Q: What does r²SCAN give for Sn3Rh2Y3 [Cmcm]?
A: The Re(ε) at 633 nm is 3.7 and the ε2 at 633 nm is 13.

Task: estimate the HSE result for KLi2CuF8 [P-1].
Answer: size of the largest magnetic moment inside any copper atomic sphere 0.58 Bohr magnetons and size of the largest magnetic moment inside any fluorine atomic sphere 0.48 Bohr magnetons